At the r2SCAN+rVV10 on rev-vdW-DF2 geometries level, an ordered monolayer of the alkyne C6H10 (R-C≡CH → RCC* + ½ H2, R = butyl) on bare Al(111) substrate (coverage 4.84 molecules nm⁻², 1 per surface cell) (remark: not checked against measurements) shows a bare-surface work function Φ0 of 4.21 eV.